Calculated properties

formula, symmetry, system, theory, result
triclinic C₆H₄ClNO₂, "P1, No. 1", pressurized to 1 GPa, r2SCAN+D3(BJ), longest N bond length in the first coordination shell 1.338 angstrom; relative volume change -6.047 %
monoclinic Y₂C₃N₆, "C2/m, No. 12", (001)-plane biaxial strain: -2.4%, r2SCAN meta-GGA, longest N bond length in the first coordination shell 1.240 angstrom; lattice strain perpendicular to the (001) planes 0.888 %
orthorhombic Ge₂N₂O, "Cmc2₁, No. 36", +2% [010] uniaxial strain, r2SCAN meta-GGA, longest N bond length in the first coordination shell 1.838 angstrom; average lateral strain -0.329 %
monoclinic ordered Sc₀.₂₅In₀.₂₅Ga₀.₅N, "P2/m, No. 10", +2% [001] uniaxial strain, r2SCAN meta-GGA, longest N bond length in the first coordination shell 2.313 angstrom; average lateral strain -0.499 %
BN, Fmm2, -, r2SCAN+rVV10, longest N bond length in the first coordination shell 1.445 angstrom
orthorhombic In₇N₃As₃Sb, "Imm2, No. 44", -, r2SCAN meta-GGA, longest N bond length in the first coordination shell 2.282 angstrom
orthorhombic Al₃NP₂, "Imm2, No. 44", pressurized to 5 GPa, HSE06 hybrid DFT, longest N bond length in the first coordination shell 1.999 angstrom; relative volume change -3.935 %
monoclinic InB₃N₄, "Cm, No. 8", (001)-plane biaxial strain: -0.5%, r2SCAN meta-GGA, longest N bond length in the first coordination shell 1.601 angstrom; lattice strain perpendicular to the (001) planes 0.394 %
orthorhombic Al₂GaN₃, "Imm2, No. 44", -, r2SCAN meta-GGA, longest N bond length in the first coordination shell 1.957 angstrom
ScGaAl2N4, Pm, -1% biaxial strain in the (100) plane, r2SCAN meta-GGA, longest N bond length in the first coordination shell 2.124 angstrom; lattice strain perpendicular to the (100) planes 0.893 %
orthorhombic ordered Sc₀.₅In₀.₅N, "Pmmn, No. 59", -, r2SCAN meta-GGA, longest N bond length in the first coordination shell 2.338 angstrom
monoclinic ordered Sc₀.₂₅Al₀.₇₅N, "Pm, No. 6", (100)-plane biaxial strain: +2%, r2SCAN meta-GGA, longest N bond length in the first coordination shell 2.164 angstrom; lattice strain perpendicular to the (100) planes -2.024 %
orthorhombic CN, "Pnnm, No. 58", (010)-plane biaxial strain: +1%, r2SCAN meta-GGA, longest N bond length in the first coordination shell 1.486 angstrom; lattice strain perpendicular to the (010) planes -0.522 %
orthorhombic AgNCO, "Cmcm, No. 63", (010)-plane biaxial strain: +0.8%, r2SCAN+D3(BJ), longest N bond length in the first coordination shell 1.230 angstrom
orthorhombic ordered Sc₀.₂₅In₀.₅Al₀.₂₅N, "Cmmm, No. 65", -, r2SCAN meta-GGA, longest N bond length in the first coordination shell 2.381 angstrom
Ga2NSb, Pmc21, at 6 GPa, r2SCAN meta-GGA, longest N bond length in the first coordination shell 2.037 angstrom; relative volume change -5.724 %
HgCN2, P21/c, +2.4% uniaxial strain along [001], r2SCAN+rVV10, longest N bond length in the first coordination shell 1.280 angstrom; average lateral strain -0.539 %
orthorhombic MgSiN₂, -, +1.2% [100] uniaxial strain, r2SCAN meta-GGA, longest N bond length in the first coordination shell 1.766 angstrom; average lateral strain -0.305 %
In5NP3As, Imm2, -3% uniaxial strain along [100], r2SCAN meta-GGA, longest N bond length in the first coordination shell 2.286 angstrom; average lateral strain 0.924 %
orthorhombic Cr₄N, "Cmmm, No. 65", pressurized to 2.5 GPa, r2SCAN meta-GGA, longest N bond length in the first coordination shell 1.926 angstrom; relative volume change -0.842 %
orthorhombic Al₂NP, "Pmc2₁, No. 26", -1.5% [010] uniaxial strain, r2SCAN meta-GGA, longest N bond length in the first coordination shell 1.977 angstrom; average lateral strain 0.400 %
monoclinic Al₂InNAs₂, "Cm, No. 8", pressurized to 4 GPa, r2SCAN meta-GGA, longest N bond length in the first coordination shell 2.207 angstrom; relative volume change -4.014 %
Ba2N2H, C2/c, +2% biaxial strain in the (001) plane, r2SCAN meta-GGA, longest N bond length in the first coordination shell 1.280 angstrom; lattice strain perpendicular to the (001) planes -1.555 %
orthorhombic Al₄NP₃, "Amm2, No. 38", (001)-plane biaxial strain: -0.75%, GGA-PBEsol, longest N bond length in the first coordination shell 2.102 angstrom; lattice strain perpendicular to the (001) planes 0.831 %
marcasite-type RuN₂, -, +4.5% [001] uniaxial strain, r2SCAN meta-GGA, longest N bond length in the first coordination shell 1.327 angstrom; average lateral strain -0.822 %
orthorhombic MoYN₃, "Ama2, No. 40", (010)-plane biaxial strain: +1.5%, r2SCAN meta-GGA, longest N bond length in the first coordination shell 2.123 angstrom; lattice strain perpendicular to the (010) planes -1.404 %
In4Al2NSbAs4, Pm, +1.5% uniaxial strain along [100], r2SCAN meta-GGA, longest N bond length in the first coordination shell 2.336 angstrom; average lateral strain -0.406 %
orthorhombic AlSc₂N₃, "Immm, No. 71", -1% [001] uniaxial strain, HSE06 hybrid DFT, longest N bond length in the first coordination shell 2.233 angstrom; average lateral strain 0.201 %
triclinic CF₅NS₂, "P-1, No. 2", pressurized to 3 GPa, r2SCAN+D3(BJ), longest N bond length in the first coordination shell 1.217 angstrom; relative volume change -15.47 %
monoclinic ordered Ga₀.₅Al₀.₅N, "Cm, No. 8", +0.75% [100] uniaxial strain, r2SCAN meta-GGA, longest N bond length in the first coordination shell 1.958 angstrom; average lateral strain -0.180 %
monoclinic GaAlIn₄N₆, "Pm, No. 6", -1% [100] uniaxial strain, HSE06 hybrid DFT, longest N bond length in the first coordination shell 2.174 angstrom; average lateral strain 0.298 %
monoclinic La₄N₂S₃, "C2/c, No. 15", +3% [010] uniaxial strain, r2SCAN meta-GGA, longest N bond length in the first coordination shell 2.420 angstrom; average lateral strain -0.942 %